{"formula": "low-cristobalite SiO2 (101) facet terminated by single silanols at 4.9/nm²", "case": "Si atom (in C6H18N3Si; bonded to 3 N, and to O of the surface) of the adsorbed product of the step O-H* + SiH(NMe2)3 → O-Si(NMe2)3* + H2, adsorption density 0.61 nm⁻²", "xc": "r²SCAN ΔSCF on r²SCAN+rVV10 geometries", "remark": "its lab check passed, but had no case like this; the product may have lower forms", "Si 2p3/2 core ionization energy (relative to the vacuum level of the surface with no adsorbate, calibrated using one experimental peak) [eV]": 107.04, "Si 2p3/2 binding energy shift relative to the substrate peak [eV]": -1.60, "initial-state contribution to the substrate-referenced silicon 2p3/2 binding-energy shift [eV]": -1.24, "relaxation contribution to the Si 2p3/2 chemical shift with respect to the substrate peak [eV]": -0.36}
{"formula": "clean β-Si3N4(10-10) surface", "case": "surface Si atom (bonded to 4 N; 0.6 Å below the surface's top heavy atom; one of 3 alike)", "xc": "PBEsol ΔSCF on r²SCAN+rVV10 geometries", "remark": "its lab check passed, but had no case like this", "Si 2p3/2 binding energy (referenced to the vacuum level, calibrated to one measured line) [eV]": 108.23, "Si 2p3/2 binding energy shift relative to the substrate peak [eV]": 0.96}
{"formula": "adsorbate-free Si(100) with buckled Si-Si dimers in a p(2×2) arrangement", "case": "surface Si atom (bonded to 3 Si, and to Si of the adsorbate; 0.3 Å below the adsorbate-free surface's top heavy atom) beside reacted SiH(NMe2)3 (split into C4H13N2Si (on Si) and C2H6N (on Si)), adsorption density 0.85 nm⁻²", "xc": "PBEsol ΔSCF on r²SCAN+rVV10 geometries", "remark": "its lab check passed, but had no case like this; other products may be lower", "Si 2p3/2 core ionization energy (relative to the vacuum level of the surface with no adsorbate, calibrated using one experimental peak) [eV]": 104.55, "Si 2p3/2 binding energy shift relative to the substrate peak [eV]": 0.21}
{"formula": "bare NiSi(010), in the setting Pnma, whose b is the shortest axis", "case": "surface Si atom (bonded to 4 Ni and Si, and to Cr of the adsorbate; 0.2 Å above the adsorbate-free surface's top heavy atom) beside reacted Cr(CO)6 (split into C5CrO5 (on Ni and Si) and CO (on Ni)), coverage 0.89 per nm²", "xc": "RPBE ΔSCF on r²SCAN+rVV10 geometries", "remark": "its lab check passed, but had no case like this; the thin slab distorts; the surface is metastable, as it has a lower form; other products may be lower", "Fermi-referenced Si 2p3/2 XPS binding energy calibrated to a single measured peak [eV]": 99.58, "Si 2p3/2 binding energy shift relative to the substrate peak [eV]": -0.10}